W interstitial defect inside an unsupported 2H-WS₂ monolayer with 2% in-plane biaxial compressive strain by r2SCAN+rVV10 -> lowest-energy charge state for a mid-gap Fermi level 0.00 e
monoclinic ZrO₂ of space group P21/c doped with Nb at a 12.5% cation-site fraction and N at a 6.25% anion-site fraction, fully relaxed, single Zr₂₈Nb₄O₆₀N₄ SQS by DFT (PBEsol) (remark: not checked against measurements) -> relative energy (polar Pca2_1 phase = 0) -63.1 meV per formula unit
O atom loss from gaseous TiOI to form TiI by r2SCAN-D4//ωB97X-D3(BJ) (remark: not checked against measurements) -> dissociation energy at 0 K 7.12 eV
a-In-Ga-O (cation ratio In:Ga = 1:1), nearest metal to an H on metal at an O vacancy holding one H (charge +1) by LAK on r2SCAN geometries (remark: such values missed their lab check, which had only other elements; a learned potential made the glass; some sites include a lasting rearrangement of the glass) -> unsigned ¹¹⁵In QCC (C_Q), avg. of 4 In sites 238 MHz, minimum magnitude of the ¹¹⁵In quadrupolar coupling constant C_Q over 4 In sites 203 MHz, max. absolute ¹¹⁵In QCC (C_Q, 4 In sites) 282 MHz, site-to-site variation in the absolute ¹¹⁵In quadrupole coupling constant C_Q (1σ, 4 indium sites) 35 MHz
B2 CuPd by RPBE -> lattice parameter a 3.0461 Å; vs measured: a = 2.988 Å (CsCl type)
gas-phase dissociation InCl2(OPh) → InCl(OPh) + Cl by r2SCAN-D4//ωB97X-D3(BJ) (remark: not checked against measurements) -> dissociation energy at 0 K 3.54 eV
Ni(iPr-dad)2 adsorbed on Ni-terminated δ-Ni2Si(100) (axes b < a < c), iPr-dad: 1,4-diisopropyl-1,4-diazabutadiene by detailed balance with unit sticking on rev-vdW-DF2 (remark: this method missed its lab check on binding energies) -> log10 of the rate constant for desorption in s⁻¹ at 200 °C -3.0, log10 of the rate constant for desorption in s⁻¹ at 300 °C 1.0, log10 of the rate constant for desorption in s⁻¹ at 400 °C 3.8
second transition state in the aqueous cleavage of the Si-O bond of Si(CH3)3-OSiH3 (a cluster model of a low-k organosilicate) by OH⁻, 3 further explicit waters, etchant at 1 mol/L, associative path; at this point: Si-O breaks by ωB97M-V/SMD//B3LYP-D4 -> Si-O Wiberg bond order (bond to the leaving group) 0.21, q_IAO(central Si) 1.52 e, charge of the departing O atom in the intrinsic atomic orbital basis -1.05 e
[Co(C₂H₂N₃)(H₂O)₅]⁺(aq), octahedral, quartet, ligand bound by 1 ring N; ligand, in any protonation state: 1,2,4-triazole by B3LYP-D4/C-PCM with no outer waters -> maximum harmonic frequency ω_max 3828 cm⁻¹
4H-SiC (P63mc), Ir on C's site, 4H polytype, quasi-cubic (k) C site, charge +1 by HSE06 hybrid DFT (remark: from a small supercell, whose images affect the defect strongly) -> on-site spring constant k_min of iridium in the most compliant direction 28.7 eV/Å², intermediate principal value of the onsite force-constant tensor Φ_ii of the iridium atom 28.7 eV/Å², largest eigenvalue of the on-site force-constant matrix of Ir 29.5 eV/Å²
wurtzite CoO(0001) with 5.7 bridging OH per nm² (a model of cobalt's native oxide), carrying the product of MoCl5 → MoCl4* + Cl*, H2 adsorbed, 1.40 nm² surface unit cell, gas-phase pressure of 10 Pa by transition-state theory on r2SCAN+rVV10 (remark: not checked against measurements; the precursor's own reaction is doubtful) -> log10 of the equilibrium fractional coverage of the molecular (non-dissociated) precursor state at 250 °C, ignoring its reactions -8.7
C interstitial at the asymmetric Σ17 (1 5̄ 5)/(7̄ 1̄ 1) grain boundary in bcc Mo (misorientation 61.9°), site ranked 48 of 64 by stability with a machine-learned interatomic potential (1 = most stable), 0.71 solute atoms/nm² by LAK + Landauer transport (remark: the same calculation in r2SCAN missed its lab check on pure metals' clean boundaries) -> solute-induced increase in specific grain boundary resistance 0.053 fΩ m², RA product 1.08 fΩ m², R̄ (incident from (1 5̄ 5) grain) 54.3 %, R̄ (incident from (7̄ 1̄ 1) grain) 57.0 %, Landauer conductance divided by cross-sectional area 0.5162 ×10¹⁵ S/m²
Ti(NH₂)I₃* + H* → Ti(NH₂)I₂* + HI* step on the (100) surface of TiN with mixed N/Ti termination by harmonic transition-state theory on optB88-vdW//rev-vdW-DF2 (remark: the same calculation in rev-vdW-DF2 missed its lab check on barriers; only an estimate, as no saddle converged) -> lg(k_f/s⁻¹) at 200 °C, site-normalised, unit coverages -7.2, lg(k_f/s⁻¹) at 300 °C, site-normalised, unit coverages -3.6, lg(k_f/s⁻¹) at 400 °C, site-normalised, unit coverages -1.1, log10 of the reverse rate constant in s⁻¹ at 300 °C, per site at unit coverages 12.5
the reaction PH2* → PH* + H* on Ru(0001) by harmonic transition-state theory on optB88-vdW//rev-vdW-DF2 (remark: the same calculation in rev-vdW-DF2 missed its lab check on barriers; the saddle is mainly another motion than the bond's breaking) -> log₁₀ of the forward rate constant k_f (s⁻¹) at 200 °C 10.1, log₁₀ of the forward rate constant k_f (s⁻¹) at 300 °C 10.5, log₁₀ of the forward rate constant k_f (s⁻¹) at 400 °C 10.8, log10 of the reverse rate constant in s⁻¹ at 300 °C, per site at unit coverages 5.2
bixbyite In₂O₃, N-vacancy pair (N_O–V_In), most stable geometry for each charge state by DD-r2SCAN (remark: its two charges lie on unlike sites or axes; not checked against measurements) -> (4+/2+) transition level above the valence band 1.28 eV, pressure derivative of the (+4/+2) level position above the valence-band maximum -26 meV/GPa, pressure coefficient of E_C − ε(+4/+2) 62 meV/GPa
Ag4/Ta(110), lowest-lying isomer found, unreacted with the support by r2SCAN+rVV10 (remark: this method missed its lab check) -> E_b = [n E_adatom/slab − E_cluster/slab − (n − 1) E_slab]/n 0.02 eV, detachment energy of one atom to an isolated adatom 0.04 eV, formation energy per metal atom (reference: bulk metal) -0.31 eV, E_b = (E_slab + n E_atom − E_cluster/slab)/n 3.48 eV, energy cost of dividing into two surface-bound clusters with 2 and 2 atoms 0.08 eV